compound & symmetry & case & method & remark & result \\
\hline
PbHfO3 & R-3 & (11-20) surface, 5.6 Å film & HSE06 & - & electron affinity (EA) 2.07 eV \\
ilmenite-type ZnGeO3 & R-3 & Bi substituting for Zn, 1 in 8 & HSE06 & - & calculated largest gap near E$_F$ 3.125 eV; calculated E$_{gap}$ (HOMO-LUMO) 0.000 eV \\
AgAuS$_2$ & C2/m & - & PBEsol & - & compression modulus 46 GPa \\
Ga$_5$AlP$_2$As$_4$ & Pmm2 & $\mathrm{Si_{Ga}}$ defect (site 4 of 5), site fraction 1/10 & PBEsol+D3 & doubtful: it includes the strain energy of another functional's geometry & substitutional energy 1.25 eV \\